First-principles data

Ba2Sr2As2O (I4/mmm), holes by HSE06 + SOC → Seebeck coefficient at 300 K (doping 1e+21 per cm³) 34 μV/K
Sr3Ca3SnS8 (R-3m), holes by HSE06 + SOC → Seebeck coefficient at 300 K (doping 1e+18 per cm³) 554 μV/K, Seebeck coefficient at 300 K (doping 1e+19 per cm³) 358 μV/K, Seebeck coefficient at 300 K (doping 1e+20 per cm³) 179 μV/K, Seebeck coefficient at 300 K (doping 1e+21 per cm³) 86 μV/K
Sb₂S₃ (P1̄, triclinic), CB electrons by HSE06 + SOC → Seebeck coefficient at 300 K (doping 1e+21 per cm³) -34 μV/K
Bi₂Sb₂Te₃Se₃ (R3m, rhombohedral), holes by r²SCAN + SOC (remark: The undoped crystal's own electrons and holes change the coefficient by 10 μV/K or more up to 10¹⁹ per cm³ at 300 K, up to 10²⁰ at 600 K and up to 10²⁰ at 900 K, and the second set's often at heavier doping and lower temperature too. Those values hang on the gap, and on giving electrons and holes the same relaxation time. r2SCAN usually makes a gap too narrow. HSE06 gives these bands a gap of 0.06 eV) → Seebeck coefficient at 300 K (doping 1e+18 per cm³) 160 μV/K, Seebeck coefficient at 300 K (doping 1e+21 per cm³) 17 μV/K
silver sulfide (Ag₂S₃) (Fdd2, orthorhombic), holes by HSE06 + SOC → Seebeck coefficient at 300 K (doping 1e+21 per cm³) 22 μV/K
cesium copper chloride (CsCu₂Cl₃) (Cmcm, orthorhombic), holes by HSE06 + SOC (remark: The holes are so heavy that they may hop rather than move in bands, which the calculation assumes) → Seebeck coefficient at 300 K (doping 1e+18 per cm³) 731 μV/K, Seebeck coefficient at 300 K (doping 1e+19 per cm³) 533 μV/K, Seebeck coefficient at 300 K (doping 1e+20 per cm³) 338 μV/K, Seebeck coefficient at 300 K (doping 1e+21 per cm³) 167 μV/K
YbPo (Fm3̄m, cubic), holes by HSE06 + SOC → Seebeck coefficient at 300 K (doping 1e+18 per cm³) 370 μV/K, Seebeck coefficient at 300 K (doping 1e+19 per cm³) 183 μV/K, Seebeck coefficient at 300 K (doping 1e+20 per cm³) 56 μV/K
Ta2NiSe7 (C2/m), holes by HSE06 + SOC → Seebeck coefficient at 300 K (doping 1e+18 per cm³) -6 μV/K, Seebeck coefficient at 300 K (doping 1e+19 per cm³) -6 μV/K, Seebeck coefficient at 300 K (doping 1e+20 per cm³) -4 μV/K, Seebeck coefficient at 300 K (doping 1e+21 per cm³) 27 μV/K
zinc sulfide (ZnS) (P6₃mc, hexagonal), holes by r²SCAN + SOC → Seebeck coefficient at 300 K (doping 1e+18 per cm³) 561 μV/K, Seebeck coefficient at 300 K (doping 1e+19 per cm³) 366 μV/K, Seebeck coefficient at 300 K (doping 1e+20 per cm³) 192 μV/K, Seebeck coefficient at 300 K (doping 1e+21 per cm³) 66 μV/K
calcium gold phosphide (CaAuP) (P6₃/mmc, hexagonal), CB electrons by HSE06 + SOC → Seebeck coefficient at 300 K (doping 1e+18 per cm³) -92 μV/K, Seebeck coefficient at 300 K (doping 1e+19 per cm³) -108 μV/K, Seebeck coefficient at 300 K (doping 1e+20 per cm³) -89 μV/K, Seebeck coefficient at 300 K (doping 1e+21 per cm³) -54 μV/K
barium aluminum germanide (BaAl₂Ge₂) (Pnma, orthorhombic), CB electrons by r²SCAN + SOC (remark: The undoped crystal's own electrons and holes change the coefficient by 10 μV/K or more up to 10²⁰ per cm³ at 300 K, up to 10²⁰ at 600 K and up to 10²⁰ at 900 K, and the second set's often at heavier doping and lower temperature too. Those values hang on the overlap, and on giving electrons and holes the same relaxation time. r2SCAN can close a real gap. HSE06 gives these bands no gap) → Seebeck coefficient at 300 K (doping 1e+18 per cm³) -7 μV/K
barium tin oxide (BaSn₂O₃) (C2/c, monoclinic), CB electrons by r²SCAN + SOC → Seebeck coefficient at 300 K (doping 1e+21 per cm³) -33 μV/K